Computed values

* BaHfB2O6 (R-3c): r²SCAN calculated density 5.53 g cm⁻³, signed distance to the hull of all other phases (positive above) -40 meV/atom, atomisation energy per atom 6.99 eV/atom
* Sm2Ru (Pnma): r²SCAN calculated density 8.89 g cm⁻³, signed distance to the hull of all other phases (positive above) 35 meV/atom, density of states at the Fermi level 0.64 per eV per atom
* Ti4La3LiO12 (Cm): G₀W₀@r2SCAN quasiparticle band narrowing at the Fermi energy (G₀W₀ on top of r²SCAN) 1 %, occupied band width W_occ (G0W0 starting from r²SCAN) 0.59 eV, Z(EF) from r2SCAN-based G0W0 0.526
* CeMg2Si2-type Pd2BaAs2: r2SCAN+rVV10 spin polarization P of the electric current (P < 0 for minority spin) 0.00 %, rms electron velocity at the Fermi level 7.28 10⁵ m/s, lowest Drude plasma frequency in any crystal direction 3.03 eV, resistivity–mean free path product 21.8 10⁻¹⁶ Ω m², resistivity–mean free path product along the most favorable axis 18.0 10⁻¹⁶ Ω m², resistivity scaling figure of merit ρ0 × λ (worst axis) 37.1 10⁻¹⁶ Ω m²
* Cu2Sr4O7 (P2_1/c): r2SCAN's bands fitted to HSE06's (with spin-orbit coupling) bandgap of the input band structure (HSE06 with SOC) 2.21 eV
* SrLaMnNbO6 (Pc): r2SCAN+U (remark: without scattering by spins) a-axis lattice thermal conductivity κ_lat at room temperature (r2SCAN+U, phonon BTE) 2.84 W/(m K), lattice thermal conductivity along the b axis at room temperature (BTE, r2SCAN+U) 2.33 W/(m K), r²SCAN+U Boltzmann transport lattice thermal conductivity κ_lat along [001] at room temperature 2.87 W/(m K), phonon thermal conductivity κph in the direction where it is highest, from the Boltzmann equation with r2SCAN+U at room temperature 3.03 W/(m K), average lattice thermal conductivity of the isotopically pure crystal at room temperature (BTE, r2SCAN+U) 2.72 W/(m K)
* Ga3YSrO7 (Cmm2), (131) face, a different cut: r2SCAN+rVV10 (remark: may be polar) surface formation energy 1.40 J m⁻²
* Bi2Sb2Te3Se3 (R3m): HSE06+D3 net magnetization 0.00 Bohr magnetons per atom